DFT results

| Compound | Symmetry | Method | Bare plasma frequency ωpl [eV] | vF,rms [×10⁵ m/s] | ρ0λ product [×10⁻¹⁶ Ω m²] | Minimum plasma frequency [eV] | Maximum Drude plasma frequency [eV] | Best-axis ρλ [×10⁻¹⁶ Ω m²] |
|---|---|---|---|---|---|---|---|---|
| orthorhombic lanthanum scandium sulfide (LaSc2S4) | Cmcm | r²SCAN | 2.30 | 3.61 | 37.2 | 1.53 | 3.33 | 20.2 |